Calculated properties

Re substituting for Ru in amorphous Ru<sub>72</sub>B<sub>28</sub>, mean over sites; PBEsol on r2SCAN geometries (remark: the same calculation in r2SCAN missed its lab check; a learned potential made the glass; sites were chosen for an easy hop of the host's atom); ΔQ relative to Ru self-diffusion (ΔE<sub>m</sub> − E<sub>b</sub>, vacancy mechanism, E<sub>b</sub> > 0 for attraction) 0.11 eV